compound; space group; system; method; remark; ΔEf [eV]; experimental value
Hf2SnSiO8; I-4m2, No. 119; neutral missing Hf atom (8-fold site), 24-atom cell, from the pure elements; MACE-MPA-0 (machine-learned potential); -; 17.2; -
WSeTe; P-3m1, No. 164; neutral missing Te atom, 24-atom cell, from the pure elements; DFT (LDA); doubtful: it includes the strain energy of another functional's geometry; 2.8; -
Ba2SrHf3O9; P2/m, No. 10; neutral missing Hf atom (site 1 of 2), 30-atom cell, from the pure elements; DFT (PBEsol); -; 17.5; -
BiSb3SeTe5; Cm, No. 8; neutral missing Te atom (site 3 of 5), 30-atom cell, from the pure elements; PBE+D3(BJ); -; 1.4; -
TaSiC2; P63mc, No. 186; neutral Si self-interstitial, 32-atom cell, from the pure elements; DFT (PBE); doubtful: it includes the strain energy of another functional's geometry; 2.7; -
TaPt3SSe7; P3m1, No. 156; neutral missing Pt atom (site 2 of 3), 36-atom cell, from the pure elements; PET-OMAD-S (machine-learned potential); doubtful: it includes the strain energy of another functional's geometry; 3.3; -
half-Heusler TiCoAs; -; neutral missing Ti atom, 24-atom cell, from the pure elements; PW91; -; 3.9; -
NbSiP; P4/nmm; neutral Si vacancy, 24-atom cell, from the pure elements; DFT (LDA); doubtful: it includes the strain energy of another functional's geometry; 1.9; -
In2GaAlN4; P3m1, No. 156; neutral In on the Ga site, 32-atom cell, from the pure elements; DFT (PBEsol); -; 1.1; -
ordered AlAs0.5Sb0.5; P-4m2, No. 115; neutral missing As atom, 32-atom cell, from the pure elements; SevenNet-l3i5 (machine-learned potential); -; 3.1; -
ordered W0.25Mo0.75S2; Pmm2, No. 25; neutral missing Mo atom (site 1 of 3), 24-atom cell, from the pure elements; PET-OMat-S+D3(BJ) (machine-learned potential); -; 6.7; -
HfTa2NbC4; I4/mmm, No. 139; neutral missing Hf atom, 32-atom cell, from the pure elements; DFT (PBEsol); -; 6.1; -
ordered Sc0.5In0.5N; Pmmn, No. 59; neutral missing In atom, 32-atom cell, from the pure elements; PET-OMat-S (machine-learned potential); -; 4.0; -
scheelite-type hafnium germanate; -; neutral missing Hf atom, 24-atom cell, from the pure elements; MACE-MPA-0 (machine-learned potential); -; 16.0; -
α-Ti; P63/mmc; neutral Ti vacancy, under +2.4% of biaxial strain in the (0001) plane, 36-atom cell, from the pure elements; GFN1-xTB (tight binding); -; 0.5; Ti (P63/mmc): vacancy formation energy 1.27 eV
ordered In0.5Ga0.5N; P3m1, No. 156; neutral missing N atom (next to 1 Ga and 3 In), 32-atom cell, from the pure elements; PET-OMat-S (machine-learned potential); -; 1.1; -
AgLi5AlSn; R3m; neutral Ag-on-Sn antisite, 32-atom cell, from the pure elements; PW91; doubtful: it includes the strain energy of another functional's geometry; 0.6; -
Zn4SnSiO8; I-4; neutral O interstitial, 28-atom cell, from the pure elements; DFT (r2SCAN); doubtful: it includes the strain energy of another functional's geometry; 1.8; -
NbZrO4; P-4m2, No. 115; neutral Zr self-interstitial, 24-atom cell, from the pure elements; DFT (PBEsol); doubtful; 0.0; -
TaTi2SnSe8; P2/m, No. 10; neutral missing Se atom (site 3 of 4), 24-atom cell, from the pure elements; DFT (r2SCAN); doubtful: it includes the strain energy of another functional's geometry; 2.7; -
AlNbO4; Pbcn; neutral O interstitial, 48-atom cell, from the pure elements; DFT (PBE); doubtful: it includes the strain energy of another functional's geometry; 2.8; -
ordered GaSe0.875S0.125; P1, No. 1; neutral missing Ga atom (site 7 of 8), 32-atom cell, from the pure elements; PBE+D3(BJ); -; 2.3; -
ordered InP0.75Sb0.25; I-42m, No. 121; neutral interstitial H, 32-atom cell, from the pure elements; PBE+D3(BJ); doubtful: it includes the strain energy of another functional's geometry; 1.5; -
MgAlB4; Immm; neutral Al vacancy, 24-atom cell, from the pure elements; revTPSS; doubtful: it includes the strain energy of another functional's geometry; 2.3; -